Computed values

formula, symmetry, system, method, remark, result
gallium(II) sulfide, R3m, -, r2SCAN and r2SCAN+rVV10, signs depend on the cell's orientation, lattice contribution to the linear electro-optic coefficient r22 0.05 pm/V; lattice contribution to the linear electro-optic coefficient r33 0.06 pm/V; lattice contribution to the linear electro-optic coefficient r51 0.04 pm/V; lattice contribution to the linear electro-optic coefficient r13 0.03 pm/V
BiAgBa, P63/mmc, p-type transport, r2SCAN + SOC, "The undoped crystal's own electrons and holes change the coefficient by 10 μV/K or more up to 10¹⁹ per cm³ at 300 K, up to 10¹⁹ at 600 K and up to 10²⁰ at 900 K, and the second set's often at heavier doping and lower temperature too. Those values, of which some even have their sign reversed, hang on the overlap, and on giving electrons and holes the same relaxation time. r2SCAN can close a real gap", 600 K Seebeck coefficient when doped to 1e+18 carriers per cubic centimeter -43 μV K⁻¹; 600 K Seebeck coefficient when doped to 1e+19 carriers per cubic centimeter -12 μV K⁻¹; 600 K Seebeck coefficient when doped to 1e+20 carriers per cubic centimeter 70 μV K⁻¹
ZnCdTe2, Cm, -, r2SCAN + SOC, -, "S (undoped, τ ∝ 1/DOS, 600 K) -998 μV K⁻¹; S (undoped, τ ∝ 1/DOS, 900 K) -667 μV K⁻¹"
Hg2GeSiP4, I-4, p-type transport, r2SCAN + SOC, "The undoped crystal's own electrons and holes change the coefficient by 10 μV/K or more up to 10¹⁸ per cm³ at 900 K, and the second set's often at heavier doping and lower temperature too. Those values hang on the gap, and on giving electrons and holes the same relaxation time. r2SCAN usually makes a gap too narrow. HSE06 gives these bands a gap of 1.43 eV", 900 K Seebeck coefficient when doped to 1e+18 carriers per cubic centimeter 647 μV K⁻¹; 900 K Seebeck coefficient when doped to 1e+19 carriers per cubic centimeter 476 μV K⁻¹; 900 K Seebeck coefficient when doped to 1e+20 carriers per cubic centimeter 290 μV K⁻¹; 900 K Seebeck coefficient when doped to 1e+21 carriers per cubic centimeter 137 μV K⁻¹